1. ZrTiSe2Te2 in Pm, sheet, 3 layers: optB86b-vdW (remark: doubtful) DOS near E_F (about ±0.2 eV) 0.292 states/eV per atom
2. sinoite (disilicon dinitride oxide), (110)-oriented surface, 9.4 Å thin film: GGA-PBEsol surface energy σ 1.92 J/m^2